Calculated properties

gaseous TaO2(OH)⁺, doublet, cation of: hydroxodioxotantalum / ωB97X-D3(BJ) / highest Hirshfeld spin population on one lone O on the central Ta: 0.87 / Hirshfeld spin population on the hydroxo ligand: 0.00